* RuAl (space group Pm-3m), interstitial H, CsCl type structure, 108-site supercell: r²SCAN max. elastic dipole eigenvalue P_max 4.7 eV